Simulation summary

Task: estimate the PBEsol result for tetragonal sodium carbide(110) surface (space group I4₁/acd, no. 142) (4.8 Å film).
Answer: average distance from each atom to its closest neighbor 1.874 Å, film thickness t from the outermost nuclear positions 3.275 Å and minimum atomic pair distance r_min 1.261 Å

Task: estimate the PBEsol result for trigonal S1 Se1 Te1 Zn3(112̄0) surface (space group P3m1, no. 156) (4.0 Å film).
Answer: ionization potential 5.7 eV